PtAg3 (Pm-3m), +2% biaxial strain in the (111) plane, other dimensions held
functional: PBEsol
lowest optical phonon at the zone centre (negative if imaginary): 105.6 cm⁻¹

ordered GaP0.8As0.2 (R3m, No. 160), in the Ga5P4Sb lattice
functional: r2SCAN
lowest optical phonon at the zone centre (negative if imaginary): 54.95 cm⁻¹